DFT results

Q: What does HSE give for Mg2CdSn2Te5 in R3m?
A: The calculated band gap is 0.7 eV.